Q: What does r²SCAN+rVV10 give for AlAgRb₂Sb₂ [Ibam, no. 72]?
A: The electron mass (along c) is 0.15 m_e, the electron mass (along a) is 0.21 m_e and the electron mass (along b) is 5.5 m_e.

Task: estimate the r²SCAN+rVV10 result for ZnSrBaTe₃ [Pnma, no. 62].
Answer: distance to the next valence band 0.00 eV